DFT results

YTaGe (space group I4/mmm, #139), Hf substitutional on Ta (HfTa), 1/10 substitution / r2SCAN / density of states within about 0.4 eV of the Fermi level 0.828 states/eV per atom
In₇P₅As₂ (space group I4̄m2, #119) / r2SCAN / lattice constant a 4.220 Å / lattice constant c 41.69 Å